Computed values

crystal, case, functional, remark, result
gaseous ReBr4, name: rhenium tetrabromide, CCSD(T)//ωB97X-D3(BJ), not checked against measurements, vertical IE 8.23 eV; adiabatic IP 7.86 eV; electron affinity (vertical) 2.77 eV; EA_adiab 3.61 eV; vertical detachment energy (VDE) of the anion 4.36 eV
gaseous LaCp3, name: tris(cyclopentadienyl)lanthanum, r²SCAN-D4//ωB97X-D3(BJ), not checked against measurements, vertical IE 7.07 eV; adiabatic IP 7.06 eV; electron affinity (vertical) 0.41 eV; EA_adiab 0.62 eV; vertical detachment energy (VDE) of the anion 0.52 eV
gaseous NiH2, name: nickel dihydride, ωB97M-V//ωB97X-D3(BJ), not checked against measurements; a ground state's spin is unsure; spin-contaminated, vertical IE 9.94 eV
gaseous GeCl2(NH2)2, name: diaminodichlorogermane, PBE0-D3(BJ)//ωB97X-D3(BJ), not checked against measurements, vertical IE 10.10 eV; adiabatic IP 9.25 eV; EA_adiab 0.96 eV; vertical detachment energy (VDE) of the anion 2.75 eV
gaseous GeMe(vinyl), name: methyl(vinyl)germanium, B2GP-PLYP-D3(BJ)//ωB97X-D3(BJ), not checked against measurements, vertical IE 8.25 eV; adiabatic IP 7.79 eV; electron affinity (vertical) 0.54 eV; EA_adiab 0.71 eV; vertical detachment energy (VDE) of the anion 0.79 eV
gaseous TeHCl, name: chlorohydridotellurium, ωB97M-V//ωB97X-D3(BJ), not checked against measurements, vertical IE 8.96 eV; adiabatic IP 8.91 eV; electron affinity (vertical) 0.61 eV; vertical detachment energy (VDE) of the anion 2.75 eV
gaseous PtCl3, name: platinum trichloride, CCSD(T)//ωB97X-D3(BJ), not checked against measurements, vertical IE 10.31 eV; adiabatic IP 9.86 eV; electron affinity (vertical) 4.07 eV; EA_adiab 4.24 eV; vertical detachment energy (VDE) of the anion 4.35 eV
gaseous ZrS, name: zirconium monosulfide, ωB97M-V//ωB97X-D3(BJ), "not checked against measurements; a ground state's spin is unsure; spin-contaminated; not a one-electron transition, so may not be a spectrum's first strong band", vertical IE 6.82 eV